surface obtained by adding 5.6 Cl atoms per nm² to the bare (100) face of TiN, recoil ejection of TiCl from the surface, 8.294 eV of recoil energy imparted along the outward normal to the entire TiCl moiety, attached via 5 Ti–N bonds with its Ti lying 2.25 Å beneath the topmost atom, 0.71 nm² simulation cell, 0 K, single run | r2SCAN molecular dynamics | TiCl height at 157.31 fs relative to its initial position: 3.52 Å